{"formula": "low-cristobalite SiO2(101) (single-silanol coverage: 4.9 nm⁻²)", "case": "band of the O-H stretch of OH bonded to Si (2 modes per cell) at the reacting site before the step O-H* + SiH3(NiPr2) → O-SiH3* + HNiPr2, supercell cross-section 1.6 nm²", "xc": "r²SCAN+rVV10", "mean bond length ⟨r⟩ of the stretching bonds [Å]": 0.964, "longitudinal interatomic force constant (Cartesian IFC) of the bond [eV/Å²]": 48.9}
{"formula": "HZO (HfZrO4)", "sg": "Pc", "case": "defect pair of an O interstitial and an O interstitial, polar orthorhombic phase, Hf and Zr in alternate (001) planes, charge +2, on the O site with 2 Hf at 2.04 to 2.13 Å and 1 Zr at 2.17 Å and the O site with 2 Zr at 2.04 to 2.16 Å and 1 Hf at 2.13 Å, atom: Zr with 8 O at 2.08 to 2.39 Å, 2.4 Å from the defect", "xc": "HSE06 ΔSCF on r²SCAN geometries", "remark": "such values missed their lab check, which had only other elements", "change in zirconium 3d binding energy from its perfect-crystal value [eV]": 0.48}
{"formula": "Cl_O in amorphous In-Ga-Zn-O (In:Ga:Zn = 2:1:1)", "case": "n-type limit (EF at the CBM), chemical potentials set by ½Cl2 and ½O2, original first shell of the O site: Zn at 1.94 Å, In at 2.12, 2.14 and 2.19 Å", "xc": "r2SCAN", "remark": "a learned potential made the glass; not checked against measurements; one site in one model; in a larger cell the conduction band may take its electrons; includes a lasting rearrangement of the glass", "defect formation energy, q = -1 [eV]": 3.03}
{"formula": "bare Mo(110) surface", "case": "C atom (bonded to 2 H, N and C) of intact adsorbed BuNH2, surface concentration Γ = 0.89 nm⁻²", "xc": "RPBE ΔSCF on r²SCAN+rVV10 geometries", "remark": "not checked against measurements", "core-level C 1s binding-energy shift (relative to C bonded to 2 H, N and C in gaseous BuNH2, after adding the adsorbate-free surface's work function) [eV]": -0.72}
{"formula": "c-silicon", "case": "Li interstitial defect, ground-state configuration along the migration path", "xc": "HSE06", "remark": "the same calculation in r2SCAN missed its lab check", "relaxation volume for q = +1, EF at the VBM [Å³]": 6.2, "relaxation volume for q = +1, EF at the CBM [Å³]": 3.3}
{"formula": "Σ67 (337)[1-10] symmetric tilt grain boundary in rock-salt ZrN", "xc": "r2SCAN", "remark": "a lower structure may exist; may depend on the cell's size", "largest interstitial void radius, measured to the nearest nucleus [Å]": 2.17}
{"formula": "dissociative electron attachment to gas-phase IrOCl yielding O⁻ and IrCl", "xc": "r²SCAN-D4//ωB97X-D3(BJ)", "remark": "not checked against measurements", "thermodynamic energy threshold E_thr at 0 K [eV]": 4.05}
{"formula": "N_O in amorphous In-Ga-Zn-O (In:Ga:Zn = 10:1:1)", "case": "Fermi level at the conduction-band minimum, relative to ½N2 and ½O2", "xc": "HSE06 (relaxed in HSE06)", "remark": "a learned potential made the glass; not checked against measurements, and a related check on crystals missed", "standard deviation of the site-dependent formation energy for the charge state q = -1 [eV]": 0.31}
{"formula": "m-HfO2(001) on a-SiO2", "case": "Si atom (bonded to 1 H at 1.55 Å and 3 O at 1.60 to 1.63 Å; bonded to the added H; 0.8 Å into the amorphous SiO2 from the interface) at an O vacancy with added 2 H (charge +2; 0.1 Å into the monoclinic HfO2 from the interface) in a stack", "xc": "HSE06", "remark": "one small model of the interface", "IAO atomic charge of silicon in the electronic ground state [e]": 1.64}
{"formula": "As DB (neighbors: 2 Ga, 1 Al) near the Al2O3/GaAs(001) interface (As-terminated GaAs)", "case": "1.0 Å into the GaAs from interface 2, the lower As-terminated (001) face of GaAs against Al2O3, total charge 0, reaction: As• + H2 → As-H + H", "xc": "HISS", "remark": "one path at one site in one model; the released atom ends up bonded, not free; not checked against measurements", "activation energy of the forward reaction [eV]": 0.67}
{"formula": "monoclinic HfO2(010) between TiN(001) electrodes with 7.5 more O per nm²", "case": "Hf atom (bonded to 5 O at 1.99 to 2.13 Å; 2.1 Å from the defect's centre; 3.1 Å into the monoclinic HfO2(010) from the electrode's outer plane) at an O vacancy (1.6 Å into the monoclinic HfO2(010) from the electrode's outer plane) in a stack", "xc": "r2SCAN", "remark": "one small model of the interface; a lower structure may be missing", "ground-state QTAIM charge of Hf [e]": 2.65, "number of electrons gained by the core-ionized atom in bands within ~1 eV of EF": 0.40}
{"formula": "gas-phase reaction MoOCl4 + H2 → Mo(O)HCl3 + HCl", "xc": "ωB97M(2)//PBE0-D3(BJ)", "remark": "not checked against measurements", "enthalpy of reaction at 298 K [kJ/mol]": 47.7}
{"formula": "InGaZnO4", "sg": "P2/m", "case": "interstitial N, Ga and Zn ordered in rows, charge +2, spin 1/2, about Cs symmetry, nucleus: N with 2 O at 1.33 to 1.36 Å and 1 In at 2.20 Å, part of the defect and with the most spin", "xc": "HSE06", "principal component of A(¹⁴N) with the smallest absolute value [MHz]": 3.04, "¹⁴N HFC principal value Aii (second largest in magnitude) [MHz]": 4.58, "A(¹⁴N) principal value (largest in magnitude) [MHz]": 130, "part of the ¹⁴N hyperfine constant a_iso due to core-electron spin polarization [MHz]": -41.6}
{"formula": "the reaction Mo(NH2)Cl4* → MoCl4* + NH2* on Mo/N-terminated β-Mo2N(001)", "xc": "rev-vdW-DF2", "remark": "this method puts whole depositions too far uphill", "surface reaction energy ΔE, each adsorbate in its own cell [eV]": -0.19}
{"formula": "gas-phase cleavage of the parent ion PtOF2⁺ into the fragment ion PtOF⁺ and atomic F", "xc": "ωB97M-V//ωB97X-D3(BJ)", "remark": "not checked against measurements", "ΔE of dissociation at 0 K [eV]": 2.52}
{"formula": "SiHMe3 adsorbed on bare monoclinic HfO2(-111)", "case": "adsorbed without dissociation, 0.76/nm²", "xc": "r²SCAN+rVV10", "Bader charge on the adsorbate (net, positive for electron loss) [e]": 0.05, "E_vac(after adsorption) − E_vac(before adsorption) [eV]": -0.64}
{"formula": "a-InGaZnO (In:Ga:Zn = 1:2:1)", "case": "O atom (bonded to 2 In, 1 Ga and 1 Zn; 2.94 Å from the defect) at an O vacancy (charge 0; the missing O was bonded to 1 Ga and 3 Zn; nearest metals Zn at 1.5 Å, Zn at 1.6 Å, Zn at 1.6 Å, Ga at 2.7 Å and In at 3.5 Å)", "xc": "HSE06 on r²SCAN geometries", "remark": "such values missed their lab check; a learned potential made the glass", "¹⁷O quadrupole coupling C_Q (eQV_zz/h) [MHz]": -2.97}
{"formula": "cyclo-C(CHCH3)CHCHCHCH adsorbed on the Ni/Si-terminated NiSi(111) surface", "xc": "detailed balance with unit sticking on optB88-vdW//rev-vdW-DF2", "remark": "the same calculation in rev-vdW-DF2 missed its lab check on binding energies", "log10(k_des/s⁻¹) at 200 °C": -5.5, "log10(k_des/s⁻¹) at 300 °C": -1.3, "log10(k_des/s⁻¹) at 400 °C": 1.7}
{"formula": "tetragonal (P42/nmc) Hf0.5Zr0.5O2:Zn with Zn at a cation-site fraction of 3.12% and compensating V_O at an O-site fraction of 1.56%", "case": "epitaxially strained to the (111) plane of the polar phase at -2% biaxial strain, in its own lowest-energy orientation, single Zr16Hf15ZnO63 SQS", "xc": "r²SCAN+rVV10", "remark": "the tetragonal cell is distorted, and is tetragonal only on average", "mean Born effective charge on Zn atoms [e]": 2.33, "mean Born effective charge on Hf atoms [e]": 5.18, "mean Born effective charge on Zr atoms [e]": 5.30, "mean Born effective charge on O atoms [e]": -2.62}
{"formula": "wurtzite AlN", "sg": "P63mc", "case": "C on Al's site, charge -2, spin 1/2, about Cs symmetry", "xc": "PBEsol on HSE06 geometries", "remark": "this charge is never the stable one", "net unpaired spin on all aluminum atoms combined [electrons]": 0.12, "net unpaired spin on all carbon atoms combined [electrons]": 0.64, "net unpaired spin on all nitrogen atoms combined [electrons]": 0.25}
{"formula": "pseudomorphic zinc on molybdenum (110)", "case": "1 ML thick", "xc": "r²SCAN+rVV10", "Φ [eV]": 4.47, "shortest distance between the first layer and substrate Mo atoms [Å]": 2.66, "Bader charge per atom in the first layer [e]": -0.09, "unsigned Hirshfeld spin moment per atom in the outermost layer [Bohr magnetons]": 0.00}
{"formula": "elementary step SiH3SiH2SiH2* → SiH3SiH2* + SiH2* on Si-terminated RhSi(011) in the MnP structure (b < a < c setting)", "xc": "rev-vdW-DF2", "remark": "the saddle has no imaginary mode on a rigid slab", "r‡(Si–Si), breaking bond [Å]": 3.53, "net Bader charge of the adsorbate at the transition state [e]": 0.48, "ZPE correction to Ea,fwd [eV]": -0.02}
{"formula": "layered hexagonal (held flat) Al0.75Sc0.25N with La on 2.08% of the cation sites", "case": "stress-free, one quasi-random Al35Sc12LaN48 cell", "xc": "HSE06 on r²SCAN+rVV10 geometries", "remark": "not checked against measurements", "relative energy with respect to the wurtzite phase [meV per formula unit]": 137.7}
{"formula": "Ge", "sg": "Fd-3m", "case": "in uniaxial strain normal to (100), lateral lattice held", "xc": "PBEsol", "tensile stress (true) at 36% extension [GPa]": 16.3, "tensile stress (true) at 39% extension [GPa]": 16.0}